Computed values

Al2SiS in I-42d
functional: DFT (PBEsol)
static relative permittivity: 13